First-principles data

* freestanding (100) film of cubic-phase CeO2 (fluorite, space group Fm-3m) with a thickness of 6 cation layers, surface substitution 3 O → 2 N, coverage 1 per 29 Å² on each side: one-shot HSE06 on r2SCAN+rVV10 orbitals and geometries (remark: not checked against measurements; one-shot gaps come out too wide in this compound; the k-mesh can miss a band edge) Eea relative to the bulk conduction-band edge (mean of both sides) 1.73 eV